Calculated properties

wurtzite GaN, cobalt-on-gallium substitution (Co_Ga), charge -1, spin 3/2, about C3v symmetry, nucleus: Ga with 4 N at 1.95 to 1.97 Å, 5.17 Å from the atom with the most spin / DD-PBE0 on HSE06 geometries (remark: the isotropic part lacks core polarization) / isotropic ⁶⁹Ga hyperfine coupling a: -0.92 MHz / axial ⁶⁹Ga hyperfine coupling b (A∥ = a + 2b): 0.14 MHz